DFT results

## clean (111) facet of Cu, reaction HfCp(NMe2)3 → C11H22HfN3* + H* (by C-H scission; HfCp(NMe2)3 = (cyclopentadienyl)tris(dimethylamido)hafnium) at a full inhibitor layer of iodoethane (bound by EtI → C2H5* + I*; 2.7 per nm²), in-plane cell area 1.48 nm², pressure of the gas 10 Pa
transition-state theory on optB88-vdW//r²SCAN+rVV10 results
remark: not checked against measurements; a product has no bond to the surface, and might desorb; an unconfirmed saddle; assumes that the H is carried off; the inhibitors move aside, over an unknown barrier; with estimated vibrations
log10(r_net / s⁻¹) per site at 150 °C, competing reactions neglected: -0.9
log10(r_net / s⁻¹) per site at 250 °C, competing reactions neglected: -1.2
log10(r_net / s⁻¹) per site at 350 °C, competing reactions neglected: -1.4

## pristine TiN(100), reaction WF6 → WF5* + F* at a full inhibitor layer of acetylacetone (enol) (bound by Hacac → C5H7O2* + ½ H2; 3.4 per nm²), less one molecule per cell,, in-plane cell area 1.78 nm², pressure of the gas 10 Pa
transition-state theory on rev-vdW-DF2//r²SCAN+rVV10 results
remark: not checked against measurements; from a constrained structure, not a true saddle; its electronic state is in doubt; the adsorbed precursor is ionized, so this holds only at about one per cell; the rate leaves out the wait in a deeper state, so may be far too fast; the top may be a constrained point on the way into the layer; with estimated vibrations
log10(r_net / s⁻¹) per site at 250 °C, competing reactions neglected: 3.9
log10(r_net / s⁻¹) per site at 400 °C, competing reactions neglected: 3.3
log10(r_net / s⁻¹) per site at 550 °C, competing reactions neglected: 2.9

## bare Mo(110), reaction [C4H9S]* + Mo(MeCp)(CO)2(NO) → [C4H9S]Mo(MeCp)(CO)(NO)* + CO (Mo(MeCp)(CO)2(NO) = dicarbonyl(methylcyclopentadienyl)(nitrosyl)molybdenum) at a full inhibitor layer of butanethiol (bound by BuSH → C4H9S* + ½ H2; 5.9 per nm²), 1.54 nm² cell, gas at 10 Pa
transition-state theory on rev-vdW-DF2//r²SCAN+rVV10 results
remark: not checked against measurements; from a constrained structure, not a true saddle; the final products' energy is unknown; with estimated vibrations
log10(r_net / s⁻¹) per site at 150 °C, competing reactions neglected: -66.0
log10(r_net / s⁻¹) per site at 250 °C, competing reactions neglected: -54.2
log10(r_net / s⁻¹) per site at 350 °C, competing reactions neglected: -46.2

## clean (110) facet of W, reaction Hf(NEtMe)4 → C12H31HfN4* + H* (by C-H scission; Hf(NEtMe)4 = tetrakis(ethylmethylamido)hafnium) at a full inhibitor layer of bis(dimethylamino)dimethylsilane (bound by SiMe2(NMe2)2 → SiC4H12N* + C2H6N*; 1.3 per nm²), less one molecule per cell,, in-plane cell area 1.48 nm², pressure of the gas 10 Pa
transition-state theory on optB88-vdW//r²SCAN+rVV10 results
remark: not checked against measurements; with estimated vibrations
log10(r_net / s⁻¹) per site at 150 °C, competing reactions neglected: 4.1
log10(r_net / s⁻¹) per site at 250 °C, competing reactions neglected: 4.1
log10(r_net / s⁻¹) per site at 350 °C, competing reactions neglected: 4.0